First-principles data

| Crystal | Symmetry | Theory | Density of states within about 0.4 eV of the Fermi level [states/eV per atom] | Spin polarisation near the Fermi level [%] | Largest spin moment on one atom [μB] |
|---|---|---|---|---|---|
| CrCoSn2 | P2/m | LDA | 0.955 | -4.08 | 2.260 |